Simulation summary

wurtzite Al0.75Sc0.25N with 8.33% Y on the cation sublattice (σ = 0, single SQS configuration, Al32Sc12Y4N48) was studied in PBEsol (remark: not checked against measurements), where its unit-cell dimension a equals 3.290 Å and its cell parameter c equals 5.014 Å.